With ωB97M-V/C-PCM//B3LYP-D4, we obtain for Si-Si bond oxidation by CH3CO3H with HF in aqueous solution, SiH2F-SiH3 cluster model of silicon (3 extra waters included explicitly, relative to the preassociated etchant at 1 M, multistep oxidation path) (remark: this method missed its lab check; in ωB97M-V/SMD it lies below a neighboring minimum, so is no barrier from that side) a Gibbs free energy difference ΔG at 25 °C of transition state 1 (Si-O formation accompanied by H transfer) with respect to the sum of the isolated reactants of 40.5 kJ/mol.
Calculations on the Si-H cleavage reaction between F⁻(aq) and the Si(SiH3)(SnH3)(OH)-H cluster model of SiGeSn (microsolvated by 3 extra waters, 1 mol/L etchant, associative route) with ωB97M-V/SMD//B3LYP-D4 (remark: this method missed its lab check; no saddle was found, so a constrained structure stands in for it) yield a relative Gibbs energy of TS1 (Si-F formation, 25 °C, separated reactants taken as zero) of 31.2 kJ/mol.
With PBE0-D3(BJ)/SMD//B3LYP-D4, we obtain for the aqueous oxidation of the Ge-Ge bond of Ge(GeH3)2(OH)-GeH3 (a cluster model of germanium) by H2O2 with NH3 (3 further explicit waters, etchant at 1 mol/L, its parts already together, multistep oxidation) (remark: this method missed its lab check; in ωB97M-V/SMD it lies below a neighboring minimum, so is no barrier from that side) a Gibbs free energy difference ΔG at 25 °C of transition state 1 (Ge-O formation accompanied by H transfer) with respect to the sum of the isolated reactants of 36.3 kJ/mol.
With PBE0-D3(BJ)/SMD//B3LYP-D4, we obtain for the aqueous cleavage of the In-O bond of InCl2(H2O)-OIn(OH)2(H2O) (a cluster model of In2O3) by H3PO4 (3 further explicit waters, etchant at 1 mol/L, a path on which the metal first binds the new group) (remark: this method missed its lab check; in ωB97M-V/SMD it lies below a neighboring minimum, so is no barrier from that side; includes the metal's uptake of water; the metal may hold too few waters; forms with a further bridge, which can be much lower, were left out) a Gibbs free energy difference ΔG at 25 °C of transition state 1 (In-O formation accompanied by H transfer) with respect to the sum of the isolated reactants of -59.0 kJ/mol.
Calculations on F⁻ attack on a Si(OSiH3)F2-OSiH3 cluster representing SiO2 with Si–O bond rupture in aqueous medium (microsolvated by 2 extra waters, 1 mol/L etchant, associative route) with PBE0-D3(BJ)/SMD//B3LYP-D4 (remark: this method missed its lab check; no saddle was found, so a constrained structure stands in for it; in ωB97M-V/SMD it lies below a neighboring minimum, so is no barrier from that side) yield a relative Gibbs energy of TS1 (Si-F formation, 25 °C, separated reactants taken as zero) of 34.9 kJ/mol.
With ωB97M-V/C-PCM//B3LYP-D4, we obtain for Ge–Ge scission by HF in aqueous media (germanium modeled as the Ge(GeH3)(OH)F–GeH3 cluster) (microsolvated by 3 extra waters, 1 mol/L etchant, associative route) (remark: this method missed its lab check; in ωB97M-V/SMD it lies below a neighboring minimum, so is no barrier from that side) a Gibbs free energy difference ΔG at 25 °C of transition state 1 (Ge-F formation accompanied by H transfer) with respect to the sum of the isolated reactants of 30.1 kJ/mol and a free energy of the H-transfer transition state TS3 relative to the isolated reactants at 25 °C of 134.0 kJ/mol.
Calculations on Si–O bond cleavage in Si(OH)2F-OSiH3 (a cluster model of SiO2) by H3PO4 together with H3O⁺ in aqueous solution (1 M pre-complexed etchant, +3 explicit H2O, associative route) with r2SCAN-D4/SMD//B3LYP-D4 (remark: this method missed its lab check) yield a relative Gibbs energy of TS1 (Si-O formation, 25 °C, separated reactants taken as zero) of 49.5 kJ/mol, a ΔG of the first intermediate (adduct) vs. separated reactants at 25 °C of 28.5 kJ/mol, a Gibbs free energy change from the separated reactants to the second intermediate, an adduct, at 25 °C of 66.3 kJ/mol and a ΔG(separated reactants → product complex) at 25 °C of 32.6 kJ/mol.
With LC-ωPBE-D3(BJ)/SMD//B3LYP-D4, we obtain for the aqueous cleavage of the Si-Br bond of Si(SiH3)3-Br (a cluster model of silicon after a halogen's etch) by F⁻ (1 further explicit water, etchant at 1 mol/L, associative path) (remark: this method missed its lab check; no saddle was found, so a constrained structure stands in for it; in ωB97M-V/SMD it lies below a neighboring minimum, so is no barrier from that side; with so few waters the separated reactants lie too high, so the etchant seems too reactive) a relative Gibbs energy of TS1 (Si-F formation, 25 °C, separated reactants taken as zero) of 23.8 kJ/mol.
With ωB97M-V/SMD//B3LYP-D4, we obtain for H3PO4 attack on a Zr(OH)3-OZr(OH)3 cluster representing ZrO2 with Zr–O bond rupture in aqueous medium (no further explicit solvent waters, etchant at 1 M, metal binds the new group first) (remark: this method missed its lab check; in ωB97M-V/SMD it lies below a neighboring minimum, so is no barrier from that side; includes the metal's uptake of water; the metal may hold too few waters; forms with a further bridge, which can be much lower, were left out) a relative Gibbs energy of TS1 (Zr-O formation, 25 °C, separated reactants taken as zero) of -22.6 kJ/mol and a Gibbs energy ΔG of transition state 2 (transfer of hydrogen) relative to the infinitely separated reactants at 25 °C of -29.3 kJ/mol.
Calculations on the aqueous-phase oxidation of In(OH)2(H2O)-PH2 (a model cluster for InP) with Br2 at the In-P bond (3 additional explicit water molecules, 1 M etchant, stepwise oxidation) with ωB97M-V/C-PCM//B3LYP-D4 (remark: this method missed its lab check; no saddle was found, so a constrained structure stands in for it; includes the metal's uptake of water; the metal may hold too few waters) yield a ΔG(TS1) relative to the separated reactants, P-Br bond forming and Br-Br bond breaking, 25 °C of -6.5 kJ/mol.
Calculations on the aqueous cleavage of the Ti-N bond of Ti(OH)3-NHTi(OH)3 (a cluster model of the oxidised surface of a nitride of Ti) by NH2OH (by its O) (plus 3 explicit H2O, etchant conc. 1 M, route beginning with attachment of the incoming group to the metal) with PBE0-D3(BJ)/SMD//B3LYP-D4 (remark: this method missed its lab check; includes the metal's uptake of water; the metal may hold too few waters; forms with a further bridge, which can be much lower, were left out) yield a Gibbs free energy difference ΔG at 25 °C of transition state 1 (Ti-O formation accompanied by H transfer) with respect to the sum of the isolated reactants of -10.9 kJ/mol, a ΔG(INT) relative to isolated reactants (bond unbroken, new metal-bound group other than H₂O, T = 25 °C) of -25.7 kJ/mol and a ΔG(separated reactants → product complex) at 25 °C of -85.3 kJ/mol.
With LC-ωPBE-D3(BJ)/SMD//B3LYP-D4, we obtain for the aqueous hydrolysis of the Si-O bond of the silicon cluster model SiH2(SiH3)-OH (model with 3 extra explicit waters, reacting associatively in pure water) (remark: this method missed its lab check; in ωB97M-V/SMD it lies below a neighboring minimum, so is no barrier from that side) a relative Gibbs free energy of TS1 (Si-O bond forming and 2 H transfers, 25 °C, separated reactants set to zero) of 90.4 kJ/mol and a ΔG_TS2 (Si-O breaking + 2 H transfers, T = 25 °C, relative to the free reactants) of 88.5 kJ/mol.
With ωB97M-V/C-PCM//B3LYP-D4, we obtain for the aqueous cleavage of the Si-N bond of SiF3-NHCH3 (a cluster model of SiCN) by F⁻ (3 further explicit waters, etchant at 1 mol/L, associative path) (remark: this method missed its lab check; no saddle was found, so a constrained structure stands in for it) a relative Gibbs energy of TS1 (Si-F formation, 25 °C, separated reactants taken as zero) of 30.9 kJ/mol.
Calculations on Si–C bond breaking by HF2⁻ ions in aqueous solution for SiF3–CH2Cl, a cluster model of an unexposed or plasma-treated low-k dielectric film (microsolvated by 3 extra waters, 1 mol/L etchant, associative route) with ωB97M-V/C-PCM//B3LYP-D4 (remark: this method missed its lab check; no saddle was found, so a constrained structure stands in for it) yield a relative Gibbs energy of TS1 (Si-F formation, 25 °C, separated reactants taken as zero) of 32.7 kJ/mol.
With r2SCAN-D4/SMD//B3LYP-D4, we obtain for the aqueous cleavage of the Ge-Si bond of GeH(SiH3)(OH)-SiH3 (a cluster model of SiGe) by water (helped by NH3) (3 further explicit waters, etchant at 1 mol/L, associative path) (remark: this method missed its lab check; in ωB97M-V/SMD it lies below a neighboring minimum, so is no barrier from that side) a Gibbs free energy difference ΔG at 25 °C of transition state 1 (Ge-O formation accompanied by H transfer) with respect to the sum of the isolated reactants of 35.8 kJ/mol.
With ωB97M-V/C-PCM//B3LYP-D4, we obtain for the aqueous cleavage of the Si-Si bond of SiH(OSiH3)(SiH3)-SiH3 (a cluster model of silicon's native oxide) by OH⁻ with N(CH3)4⁺ (1 M pre-complexed etchant, +3 explicit H2O, associative route) (remark: this method missed its lab check; in ωB97M-V/SMD it lies below a neighboring minimum, so is no barrier from that side) a Gibbs free energy difference ΔG at 25 °C of transition state 1 (Si-O formation accompanied by H transfer) with respect to the sum of the isolated reactants of 19.3 kJ/mol and a free energy of the H-transfer transition state TS3 relative to the isolated reactants at 25 °C of -17.5 kJ/mol.
Calculations on the Si-Si bond scission of the silicon model cluster SiH3-SiH3 by F⁻ in water (1 further explicit water, etchant at 1 mol/L, associative path) with r2SCAN-D4/SMD//B3LYP-D4 (remark: this method missed its lab check; in ωB97M-V/SMD it lies below a neighboring minimum, so is no barrier from that side; with so few waters the separated reactants lie too high, so the etchant seems too reactive) yield a relative Gibbs energy of TS1 (Si-F formation, 25 °C, separated reactants taken as zero) of 18.2 kJ/mol.
Calculations on Si–O bond cleavage in SiF3-OSi(OH)3 (a cluster model of SiO2) by HF2⁻ in aqueous solution (microsolvated by 2 extra waters, 1 mol/L etchant, associative route) with ωB97M-V/C-PCM//B3LYP-D4 (remark: this method missed its lab check; the vibrations don't confirm a saddle) yield a relative Gibbs energy of TS1 (Si-F formation, 25 °C, separated reactants taken as zero) of 8.1 kJ/mol.
Calculations on Si–O bond cleavage in Si(OSiH3)F2-OSiH3 (a cluster model of SiO2) by OH⁻ in aqueous solution (microsolvated by 2 extra waters, 1 mol/L etchant, associative route) with PBE0-D3(BJ)/SMD//B3LYP-D4 (remark: this method missed its lab check) yield a Gibbs free energy difference ΔG at 25 °C of transition state 1 (Si-O formation accompanied by H transfer) with respect to the sum of the isolated reactants of 29.1 kJ/mol, a free energy of the adduct intermediate relative to the isolated reactants at 25 °C of -53.3 kJ/mol, a ΔG_TS2 relative to the free reactants (Si-O breaking, T = 25 °C) of 3.0 kJ/mol and a ΔG(separated reactants → product complex) at 25 °C of -48.3 kJ/mol.
Calculations on HF attack on a SiH(GeH3)F-GeH3 cluster representing SiGe with Si–Ge bond rupture in aqueous medium (microsolvated by 3 extra waters, 1 mol/L etchant, associative route) with r2SCAN-D4/SMD//B3LYP-D4 (remark: this method missed its lab check; in ωB97M-V/SMD it lies below a neighboring minimum, so is no barrier from that side) yield a Gibbs free energy difference ΔG at 25 °C of transition state 1 (Si-F formation accompanied by H transfer) with respect to the sum of the isolated reactants of 28.2 kJ/mol and a free energy of the H-transfer transition state TS3 relative to the isolated reactants at 25 °C of 47.4 kJ/mol.
Calculations on the Si-Si oxidation step for Si in HF/H2O2/H2O solution (cluster model: SiH(OH)2-SiH3) (3 extra waters included explicitly, relative to the preassociated etchant at 1 M, multistep oxidation path) with ωB97M-V/SMD//B3LYP-D4 (remark: this method missed its lab check; in ωB97M-V/SMD it lies below a neighboring minimum, so is no barrier from that side) yield a Gibbs free energy difference ΔG at 25 °C of transition state 1 (Si-O formation accompanied by H transfer) with respect to the sum of the isolated reactants of 54.9 kJ/mol.
Calculations on neutral Ge–Si bond hydrolysis in Ge(SiH3)(OH)F–SiH3 (SiGe cluster model) in water (model with 3 extra explicit waters, reacting associatively in pure water) with PBE0-D3(BJ)/SMD//B3LYP-D4 (remark: this method missed its lab check; in ωB97M-V/SMD it lies below a neighboring minimum, so is no barrier from that side) yield a relative Gibbs free energy of TS1 (Ge-O bond forming and 2 H transfers, 25 °C, separated reactants set to zero) of 54.0 kJ/mol and a ΔG(TS3, 2 H transfers) vs. separated reactants at 25 °C of 138.4 kJ/mol.
With ωB97M-V/C-PCM//B3LYP-D4, we obtain for the aqueous cleavage of the Si-O bond of Si-OH at a corner of the cage Si4O6, whose other corners bear H (a cluster model of SiO2) by HF2⁻ (microsolvated by 3 extra waters, 1 mol/L etchant, associative route) (remark: this method missed its lab check) a relative Gibbs energy of TS1 (Si-F formation, 25 °C, separated reactants taken as zero) of 35.2 kJ/mol, a Gibbs free energy change from the free reactants to the second transition state (formation of the Si–F bond and 3 hydrogen transfers) at 25 °C of 37.7 kJ/mol, a Gibbs free energy change from the separated reactants to the second intermediate, an adduct, at 25 °C of -20.6 kJ/mol and a Gibbs energy ΔG of the Si–O bond-breaking transition state TS3 at 25 °C referenced to infinitely separated reactants of 5.7 kJ/mol.
With r2SCAN-D4/SMD//B3LYP-D4, we obtain for the aqueous cleavage of the Si-C bond of SiF3-C2H5 (a cluster model of a low-k film, as made or after a plasma) by acid hydrolysis with H3O⁺ (3 further explicit waters, etchant at 1 mol/L, associative path) (remark: this method missed its lab check; in ωB97M-V/SMD it lies below a neighboring minimum, so is no barrier from that side; probably too high, as the hydronium must stay beside the bond) a relative Gibbs energy of TS1 (Si-O formation, 25 °C, separated reactants taken as zero) of 65.7 kJ/mol.